{"compound": "beta-silicon nitride", "system": "Ge substitutional on N, on the N site with 3 Si neighbours at a mean 1.73 Å, net spin 0 μB at charge +1 and 1 μB at charge 0", "method": "HSE", "remark": "one charge is never the lowest (negative U)", "ΔQ (+1/0) [amu^½ Å]": 3.81, "peak atomic displacement for the +1/0 charge-state pair [Å]": 0.40}
{"compound": "aqueous [FeCl3(H2O)2]⁻", "system": "trigonal bipyramidal, quintet", "method": "B3LYP-D4/C-PCM with no outer waters", "highest ν_harm [cm^-1]": 3815}
{"compound": "3-hexyne adsorbed on α-cristobalite SiO2(101) with 2.4 OSiMe3 and 2.4 OH per nm²", "system": "coverage 0.61 per nm², intact", "method": "r2SCAN+rVV10", "remark": "distant slab atoms move, so it may depend on the cell's size; one of several forms of this termination; at best metastable, as a reacted form is lower in r2SCAN+rVV10", "Bader charge on the adsorbate (net, positive for electron loss) [e]": 0.03, "E_vac(after adsorption) − E_vac(before adsorption) [eV]": -0.12}
{"compound": "isolated neutral Ga–Sb atom pair", "system": "lowest electronic state found, head-on collision, by centre-of-mass energy", "method": "scalar-relativistic LDA", "remark": "not checked against measurements", "classical turning point at 1000 eV [Å]": 0.642, "classical turning point at 3000 eV [Å]": 0.4603}
{"compound": "gaseous CoF2(OH)", "system": "name: difluoro(hydroxo)cobalt", "method": "ωB97M-V without VV10//ωB97X-D3(BJ)", "permanent dipole moment (PDM) [D]": 2.31}
{"compound": "amorphous Al2O3 with 7.2 OH/nm²", "system": "reaction C6H6N* + H2 → aniline + H* at a full inhibitor layer of aniline (bound by aniline + OH* → C6H6N* + H2O; 4.5 per nm²), 1.11 nm² cell", "method": "HSE06-D3(BJ)//r2SCAN+rVV10", "remark": "r2SCAN+rVV10 missed its lab check on layers' densities and losses; one patch of a glass that a learned potential made; the slab has a lower form", "activation barrier from the adsorbed state [eV]": 1.74, "E_TS relative to the separated reactants [eV]": 1.67, "final-state energy with products adsorbed, relative to reactants at infinite separation [eV]": 0.97, "ΔE_rxn (separated reactants → separated products) [eV]": 1.52, "desorption energy of the gaseous by-product [eV]": 0.55}
{"compound": "a-InGaZnO4 (cooling rate 3 K/ps)", "system": "Ga atom (bonded to 4 O; 3.72 Å from the defect) at an O vacancy (charge +2; the missing O was bonded to 2 Ga and 2 Zn; nearest metals Ga at 2.1 Å, Zn at 2.2 Å, Zn at 2.3 Å, Ga at 2.3 Å and In at 3.4 Å)", "method": "LAK on r2SCAN geometries", "remark": "such values missed their lab check; a learned potential made the glass", "⁷¹Ga QCC (C_Q) [MHz]": 17.4}
{"compound": "P21/c-ZrO2", "system": "clamped to the polar phase's (001) plane at +2% biaxial strain, in its own lowest orientation", "method": "LDA", "remark": "not checked against measurements", "shortest cell edge in the pseudocubic setting [Å]": 5.109, "intermediate-length cell edge in the pseudocubic setting [Å]": 5.117, "longest cell edge in the pseudocubic setting [Å]": 5.318}
{"compound": "a Si dangling bond (backed by three Si) near the interface of SiO2 on Si0.75Ge0.25(001) strained to Si", "system": "0.8 Å into the Si0.75Ge0.25 from interface 2", "method": "HISS", "remark": "one site in one model; the same calculation in HSE06 failed its lab check on Si and SiC", "E_t − E_v (0/-1), Si0.75Ge0.25 [eV]": 1.00}
{"compound": "clean Pt(111) surface", "system": "surface Pt atom (bonded to 9 Pt, and to C of the adsorbate; 0.1 Å above the adsorbate-free surface's top heavy atom) beside the adsorbed product of the step RuCp2 → Ru(C5H5)* + C5H5*, coverage 0.94 per nm²", "method": "r2SCAN on r2SCAN+rVV10 geometries", "remark": "the program warned about the relaxation's electronic state; the product may have lower forms", "Q_Bader of Pt (ground state) [e]": 0.05, "final-state Bader charge of Pt, including the core-hole charge [e]": 0.09}
{"compound": "clean Si(100)-p(2×2) with buckled dimers", "system": "surface Si atom (bonded to 3 Si, and to As of the adsorbate; 0.2 Å below the adsorbate-free surface's top heavy atom) beside reacted AsH3 (split into AsH2 (on Si) and H (on Si)), coverage 0.85 per nm²", "method": "r2SCAN ΔSCF on r2SCAN+rVV10 geometries", "remark": "its lab check passed, but had no case like this; other products may be lower", "silicon 2p3/2 ionisation energy referred to the adsorbate-free surface's vacuum level after calibration against a single measured line [eV]": 104.19, "Si 2p3/2 binding energy shift relative to the substrate peak [eV]": -0.05, "initial-state part of BE(Si 2p3/2) − BE(substrate Si 2p3/2) [eV]": -0.07, "final-state term of ΔE_B(Si 2p3/2) relative to the substrate peak [eV]": 0.02}
{"compound": "gas-phase dissociative ionization e⁻ + mmp → Me2CO⁺ + CH2OMe + 2 e⁻", "system": "parent molecule: 1-methoxy-2-methyl-2-propoxyl radical", "method": "PBE0-D3(BJ)//ωB97X-D3(BJ)", "remark": "not checked against measurements", "E_th (thermochemical, 0 K) [eV]": 9.46}
{"compound": "the gas-phase ligand exchange Co(acac)2 + AlH3 → CoH(acac) + AlH2(acac)", "system": "acac: acetylacetonate", "method": "r2SCAN-D4 on a saddle from the learned potential OrbMol-v2", "remark": "not checked against measurements; DFT didn't confirm this saddle", "transition-state electronic energy relative to the separated reactants (quartet path, step 1 of 2) [kJ/mol]": -94.9}
{"compound": "amorphous In-Zn oxide (In:Zn = 1:2)", "system": "Zn atom (bonded to 4 O; 3.03 Å from the defect) at an O vacancy (charge +2; the missing O was bonded to 4 In; nearest metals In at 2.4 Å, In at 2.4 Å, In at 2.5 Å, In at 2.7 Å and Zn at 3.0 Å)", "method": "HSE06 on r2SCAN geometries", "remark": "such values missed their lab check; a learned potential made the glass; the structure isn't a minimum in HSE06", "C_Q (e²qQ/h) of ⁶⁷Zn [MHz]": -29.6}
{"compound": "reaction Ru(C2H5)* + O* → Ru(C2H4)* + OH* on the Ru(0001) surface", "method": "r2SCAN+rVV10//rev-vdW-DF2", "remark": "this method puts whole depositions too far uphill", "surface reaction energy ΔE, each adsorbate in its own cell [eV]": 0.33}
{"compound": "2-atom Mo cluster on bare NiSi(010), in the setting Pnma, whose b is the shortest axis", "system": "lowest form found, including any reaction with the surface", "method": "RPBE", "remark": "the same calculation in r2SCAN+rVV10 missed its lab check; may include a change of the surface itself; it reacts with the surface, and a lower structure may well be missing; the thin slab distorts; the surface is metastable, as it has a lower form", "average adatom–adatom binding energy per atom of the cluster, isolated-adatom reference (positive = attractive) [eV]": 0.20, "excess energy per atom relative to the bulk metal [eV]": 0.48, "average binding energy per atom of the supported cluster, free-atom reference (positive = bound) [eV]": 5.18}